Simulation summary

When a (110) slab of α-Ca (film 13.5 angstroms in thickness) is calculated with PBE+D3(BJ) (remark: doubtful: it includes the strain energy of another functional's geometry), the surface energy γ is 0.67 J m-2. When B2 CoAl is calculated with PET-OMat-S (machine-learned potential), the ΔE<sub>f</sub> is -0.61 eV/atom. Experiment gives it a formation enthalpy of -113 kJ/mol. We ran r2SCAN meta-GGA on a neutral Se vacancy (next to 2 Nb and 1 W) in a sheet of NbWS2Se2 (36-atom cell) and found that its mean density of states in a window of roughly ±0.4 eV centred on E<sub>F</sub> is 0.383 states/eV per atom. When a (110) slab of B1 NaCl (film 5.9 angstroms in thickness) is calculated with DFT (PBEsol), the IP is 6.06 eV. As measured, NaCl (Fm-3m) has an ionisation energy of 8.54 eV (photoelectric threshold).